Simulation summary

formula & symmetry & system & functional & lowest ω_opt(Γ) (< 0 if imaginary) [1/cm] \\
\hline
Mg1 Pd2 Sc3 & #123 & - & DFT-PBEsol & 81.28 \\
Mg1 Pd3 Pt2 & #164 & - & GAM & 94.68 \\
NiAs-type SnCu & - & under biaxial strain of +2% in the (0001) plane, other dimensions fixed & PET-MAD-S 1.6 (machine-learned potential) & 89.54 \\
As1 Te2 Tl1 & #160 & - & LC-ωPBE+SOC & -125.3 \\